| crystal | case | method | remark | atoms-in-molecules (AIM) charge on Hf in the ground state [e] | q_Bader(Hf) with the core hole (hole charge included) [e] |
|---|---|---|---|---|---|
| hydroxylated monoclinic HfO2(-111), with 2.3 terminal OH and 2.3 bridging OH per nm² | surface Hf atom (bonded to 6 O, and to O of the adsorbate; 1.6 Å below the adsorbate-free surface's top heavy atom; one of 2 alike) beside the adsorbed product of the step O-H* + Si(nPr)(OMe)3 → O-Si(nPr)(OMe)2* + MeOH, coverage 0.76 per nm² | r2SCAN on r2SCAN+rVV10 geometries | the product may have lower forms | 2.67 | 2.83 |